Formula	Space group	System	Theory	Remark	Result
tetragonal V2MnCo9	P4/mmm, no. 123	Fe-for-Co substitution (site 1 of 4), doped with 11.1% iron	PBEsol	doubtful	density of states within about 0.4 eV of the Fermi level 1.113 states/eV per atom; spin polarisation near the Fermi level -18.01 %; net spin moment of the cell 0.175 μB; largest spin moment on one atom 1.898 μB
cubic RhP3	Im-3, no. 204	-	OFR2	-	density of states within about 0.4 eV of the Fermi level 0.132 states/eV per atom
rhombohedral Ca4AuAg2	R-3m, no. 166	-	HSE06	-	density of states within about 0.4 eV of the Fermi level 0.580 states/eV per atom
orthorhombic SrBiAs	Cmcm, no. 63	neutral As-on-Bi antisite defect, 30 atoms per supercell	PBEsol	-	density of states within about 0.4 eV of the Fermi level 0.376 states/eV per atom
Sr3Al2Sn4	C2/m	In substituting for Al, 1 in 6	HSE06	-	density of states within about 0.4 eV of the Fermi level 0.134 states/eV per atom
orthorhombic Ta3NbW4	Pmmm, no. 47	-	MS-B86bl	-	density of states within about 0.4 eV of the Fermi level 0.740 states/eV per atom
tetragonal TiNi2Si3	I4/mmm, no. 139	-	AM05	-	density of states within about 0.4 eV of the Fermi level 0.444 states/eV per atom
Y5ScAsS5	P1	-	PBEsol	-	density of states within about 0.4 eV of the Fermi level 0.417 states/eV per atom; shear modulus (Hill average) 51.87 GPa; Young's modulus (Hill average) 132.5 GPa; highest zone-centre vibration of the computed cell 314.9 cm⁻¹; energy of mixing from Sc6AsS5 and Y6AsS5 in the C2/m structure 11.85 meV/atom; Poisson's ratio (Hill average) 0.277
tetragonal Mg2TiGa	P4/mmm, no. 123	-	HSE06	-	density of states within about 0.4 eV of the Fermi level 0.431 states/eV per atom
W11Mo5	Pm	-	HSE06	-	density of states within about 0.4 eV of the Fermi level 0.363 states/eV per atom
RuIrCu3Al5	Cm	-	HSE03	-	density of states within about 0.4 eV of the Fermi level 0.274 states/eV per atom; energy of mixing from Ir2Cu3Al5 and Ru2Cu3Al5 in the C2/m structure 3.989 meV/atom
tetragonal SrMgPdGe2	I-4m2, no. 119	Ag-for-Pd substitution, substituted fraction x = 1/5	HSE12	-	density of states within about 0.4 eV of the Fermi level 0.220 states/eV per atom